crystal  space group  method  result
NbScSe4  P-3m1, trigonal  r2SCAN+rVV10  formation energy -1.1 eV per atom
NiH10CO8  P1, triclinic  a learned potential, on a structure that the potential relaxed and DFT didn't  volume by a learned potential, on a structure that it relaxed and DFT didn't 8.40 Å³ per atom; formation energy by a learned potential, on a structure that it relaxed and DFT didn't -1.173 eV per atom; energy above rivals by a learned potential, on a structure that it relaxed and DFT didn't 47 meV per atom